Calculated properties

r2SCAN+rVV10 gives the reaction Si(nBu)(OH)3 → C4H11O3Si* + H* (by O-H scission; Si(nBu)(OH)3 = butyltrihydroxysilane) on bare (110) face of molybdenum (1.12 nm² cell) a q_B(reacting Mo, TS) from Bader charge analysis of 0.06 e, a q_B(reacting O, TS) from Bader charge analysis of -1.46 e and a q_B(reacting H, TS) from Bader charge analysis of 0.27 e.